Compound	Symmetry	System	Method	Remark	Result
Mo4SSe5Te2	P1	neutral Se vacancy (site 5 of 5), 24-atom cell, from the pure elements	PET-OMat-S (machine-learned potential)	doubtful: it includes the strain energy of another functional's geometry	formation energy 3.0 eV
Co7Ge3	C2/m, No. 12	-	HSE06 hybrid DFT	-	theoretical E_g 0.0 eV
Gd6FeBi2	P-62m, No. 189	antimony incorporated on the bismuth sublattice, site fraction 1/6	MACE-MPA-0 (machine-learned potential)	-	substitutional energy -0.5 eV
Mg3SSe2	Cc	(010) surface, 12.4 Å film	DFT-LDA	-	ionisation energy 6.4 eV